Simulation summary

Within r2SCAN on HSE06 geometries, Re_Ga in α-GaN (charge +3, spin 1/2, about Cs symmetry, nucleus: Ga with 4 N at 1.91 to 2.09 Å, 3.29 Å from the atom with the most spin) (remark: the isotropic part lacks core polarization; in a test radical the isotropic part was over 25% off the all-electron value) is found to have an isotropic hf interaction constant a of ⁶⁹Ga of 6.15 MHz and an anisotropic part (A∥ − a_iso)/2 of the ⁶⁹Ga hyperfine interaction of 0.55 MHz.